r2SCAN+rVV10 predicts that MgTh2N3I in P-3m1 has a K0 of 67 GPa. DFT-HSE06 gives ordered Ga0.5Al1.5Te3 in P1 a calculated energy band gap of 1.67 eV.